rhombohedral diniobium nitride (Nb2N) (R-3m) was studied in SOGGA, where its mean density of states in a window of roughly ±0.2 eV centred on E_F equals 0.635 states/eV per atom, its average Fermi velocity equals 4.487 10⁵ m/s, its intraband plasma frequency ω_p (isotropic average) equals 5.392 eV, its in-plane Drude plasma frequency equals 5.379 eV, its Drude plasma energy ħω_p along the c axis equals 5.418 eV and its ⟨ρλ⟩ (orientational average) equals 8.629 10⁻¹⁶ Ω m².